Computed values

δ-Pd2Al3 in P-3m1 / PBEsol (remark: not checked against measurements) / resistivity–mean free path product for transport along a, constant-λ approximation 12.6 ×10⁻¹⁶ Ω m² / resistivity–mean free path product for transport along c, constant-λ approximation 18.5 ×10⁻¹⁶ Ω m² / directionally averaged resistivity–mean free path product, constant-λ approximation 14.1 ×10⁻¹⁶ Ω m²
InGaZnO₄ (amorphous, quench rate = 3 K/ps), Ga atom (bonded to 4 O at 1.82 to 1.89 Å), quenched, defect-free, sample ID 8 / r²SCAN with semicore states (remark: such values missed their lab check; a learned potential made the glass) / quadrupole interaction constant C_Q of the ⁷¹Ga nucleus 19.9 MHz
cleavage of the Si–O bond by HF in water for the Si(OSiH₃)₂(OH)-OSiH₃ cluster model of SiO₂, associative pathway, 3 additional explicit waters, etchant concentration 1 mol/L / ωB97M-V/C-PCM//B3LYP-D4 (remark: this method missed its lab check; in ωB97M-V/SMD it lies below a neighboring minimum, so is no barrier from that side) / Gibbs free energy of the second transition state (H transfer) relative to the separated reactants at 25 °C 51.7 kJ/mol / G(TS3, Si-O breaking) − ΣG(isolated reactants) at 25 °C 42.6 kJ/mol
monoclinic (P21/c) HfO2 with La on 12.5% of the cation sites and compensating vacancies on 3.12% of the O sites, with the dopants clustered on neighbouring sites, no applied stress or strain, modeled with a Hf₂₈La₄O₆₂ cell / r²SCAN+rVV10 / average Bader charge of La 2.14 e / average Bader charge of Hf 2.71 e / average Bader charge of O -1.36 e
Mo₃Si in Pm3̄n, oxygen in an interstitial position (Oᵢ), energetically preferred site, O with 1 Si and 3 Mo neighbors / r2SCAN / lowest of the three local vibrational mode energies of O (host atoms fixed) 57 meV / second-lowest of the three local vibrational mode energies of O (host atoms fixed) 74 meV / vibrational quantum hν of O in a rigid host (stiffest of three modes) 89 meV
bare (0001)-oriented ruthenium surface, C atom (in C2H6N; bonded to 3 H and N; one of 2 alike) of the adsorbed product of the step SiMe3(NMe2) → SiMe3* + NMe2*, θ = 0.99 nm⁻² / PBEsol ΔSCF on r²SCAN+rVV10 geometries (remark: not checked against measurements; the product may have lower forms) / C 1s BE shift from C attached to 3 H and one N in TMSDMA vapor, after addition of the adsorbate-free substrate's work function -0.93 eV
an O vacancy holding one H in amorphous In-Ga-Zn oxide (In:Ga:Zn = 3:1:1), charge +1, with H bonded to Zn at 1.76 Å, Zn at 1.79 Å, and 2.83 Å from the nearest O / r2SCAN (remark: a learned potential made the glass; this method's wavenumbers just missed their lab check) / highest-frequency H vibrational mode (harmonic) 1316 cm-1 / net charge on H by Bader partitioning -0.48 e
HCl-modified H:Si(100)-(2×1) (1.7 added HCl/nm², originally one H per dimer atom), recoil ejection of Cl from the surface, outermost Cl atom with 1 Cl-Si bond to the surface, recoil along the outward surface normal, 1.18 nm² cell, 0 K / RPBE on r²SCAN geometries (remark: the same calculation in r2SCAN missed its lab check on differences between elements' cohesive energies) / frozen-geometry removal energy E_rem of neutral Cl 3.82 eV